First-principles data

With r2SCAN meta-GGA, we obtain for B2Nb2Tc in No. 127 a density of 8.50 g/cm³, an energy above competing phases of -29 meV/atom, a cohesive energy of 7.05 eV/atom and a states at Fermi level of 0.39 per eV per atom.

Calculations on AgF4La in No. 11 with r2SCAN meta-GGA yield a density of 6.06 g/cm³, an energy above competing phases of 36 meV/atom and a cohesive energy of 5.07 eV/atom.